Calculated properties

| formula | symmetry | case | theory | result |
|---|---|---|---|---|
| LaSi2NbO8 | I-4m2 | (100) surface, 6.9 Å film | DFT (PBEsol) | mean distance to the nearest neighbour 1.738 Å; distance between the film's outermost nuclei 5.996 Å; shortest distance between two atoms 1.590 Å |
| cubic Na₃SbSe₄ | - | (001)-oriented surface, t_film = 11.1 Å | DFT (PBEsol) | mean distance to the nearest neighbour 2.692 Å; distance between the film's outermost nuclei 10.35 Å; shortest distance between two atoms 2.482 Å |
| Ni₂TlS₂ | I4/mmm, No. 139 | (100)-oriented surface, t_film = 3.7 Å | DFT (PBEsol) | mean distance to the nearest neighbour 2.276 Å; distance between the film's outermost nuclei 2.073 Å; shortest distance between two atoms 2.070 Å |
| TiSn₂S₄Se₂ | Cm, No. 8 | atomically thin sheet, number of layers: 2 | PBE+D3(BJ) | mean distance to the nearest neighbour 2.524 Å; height between the outermost atoms 9.035 Å; mean spacing of the layers 5.859 Å |